First-principles data

* ordered Zn0.5Hg0.5S0.25Se0.25Te0.5 (space group Cmm2, orthorhombic): PET-OMAD-S (machine-learned potential) Voigt–Reuss–Hill shear modulus 16.51 GPa, polycrystalline Young's modulus (Hill) 44.70 GPa, Poisson's ratio (Voigt–Reuss–Hill average) 0.354, longitudinal acoustic velocity (polycrystalline average) 3.268 km s⁻¹, transverse elastic wave velocity in the polycrystal 1.554 km s⁻¹, Θ<sub>D</sub> (elastic) 172.9 K
* SrMgIn<sub>2</sub> (space group Fm-3m, no. 225): optPBE-vdW Voigt–Reuss–Hill shear modulus 9.06 GPa, polycrystalline Young's modulus (Hill) 24.80 GPa, stiffness matrix element C11 50.42 GPa, stiffness matrix element C12 22.12 GPa, stiffness matrix element C44 6.67 GPa, Poisson's ratio (Voigt–Reuss–Hill average) 0.369